First-principles data

| crystal | symmetry | system | functional | remark | result |
|---|---|---|---|---|---|
| PbO$_2$ (lead dioxide) | Pnnm | (010) facet, film thickness 12.5 Å | HSE06 hybrid DFT | doubtful: it includes the strain energy of another functional's geometry | surface energy 0.85 J/m2 |
| BaSr$_2$TeS$_2$ | Cc | - | HSE06 hybrid DFT | - | mean distance from S to its 6 nearest neighbours 3.152 Å; mean distance from Te to its 6 nearest neighbours 3.306 Å |
| MgRhCoSi | F-43m | - | PBEsol+DMFT | - | largest lasting moment of a d shell in the paramagnet 0.207 μB; largest instantaneous moment of a d shell 1.344 μB |
| Cd$_2$HgTe$_3$ | Cmc2$_1$ | (100) facet, film thickness 13.8 Å | r2SCAN meta-GGA | - | ionization energy 5.38 eV |
| ScNiSn | F-43m | (110) facet, film thickness 8.6 Å | r2SCAN meta-GGA | - | surface energy 1.38 J/m2 |
| Nb$_3$CN$_2$ | Immm | (001) facet, film thickness 14.1 Å | r2SCAN meta-GGA | - | work function 3.19 eV |
| Zr$_5$CoPb$_3$ | P6$_3$/mcm | - | OFR2 | - | density of states within about 0.4 eV of the Fermi level 0.885 states/eV per atom |
| Ti3Ir2CuGaAl2 | Amm2 | (010) surface, 6.2 Å film | r2SCAN meta-GGA | - | mean distance to the nearest neighbour 2.546 Å; distance between the film's outermost nuclei 4.526 Å; shortest distance between two atoms 2.480 Å |
| SrLaPt$_2$As$_2$ | P-3m1 | - | r2SCAN meta-GGA | - | computed band gap 0.00 eV |
| NaLiTe | Pnma | (100) surface, 11.4 Å film | TPSS | - | computed smallest direct gap 2.007 eV |
| Sc2Pd4ZnIn | R-3m | (10-10) surface, 6.5 Å film | r2SCAN meta-GGA | - | mean distance to the nearest neighbour 2.638 Å; distance between the film's outermost nuclei 5.288 Å; shortest distance between two atoms 2.507 Å |
| Sn3Ge2Si2 | P1 | As substituting for Si (next to 3 Ge and 1 Si), 1 in 8 | DFT-LDA | doubtful | substitution energy 0.26 eV |
| CoPt$_3$ | - | slab cut parallel to the (111) plane, ~11 Å thick | HSE06 hybrid DFT | - | density of states within about 0.2 eV of the Fermi level 0.538 states/eV per atom; spin polarisation near the Fermi level -4.34 %; largest spin moment on one atom 2.515 μB |
| Al$_3$B$_5$P$_5$As$_3$ | P3m1 | Se-on-P substitution (SeP) (site 1 of 5), substitution level 1/15 | r2SCAN+D4 | - | computed gap between filled and empty levels 0.000 eV |
| WRh$_3$ | Pmmn | (001) facet, film thickness 9.5 Å | r2SCAN meta-GGA | - | surface energy 2.63 J/m2 |
| NbAu$_4$Ag | P4/mmm | (110) facet, film thickness 4.1 Å | DFT-LDA | doubtful | density of states within about 0.2 eV of the Fermi level 0.456 states/eV per atom |